When In₂GaSb₃ [Imm2] (+3.6% uniaxial strain along [100]) is calculated with DFT (PBEsol), the lowest zone-centre optic mode frequency (negative when imaginary) is 40.29 1/cm.
We ran DFT (PBE) on AgO [P42/mmc] and found that its lowest zone-centre optic mode frequency (negative when imaginary) is 116.2 1/cm.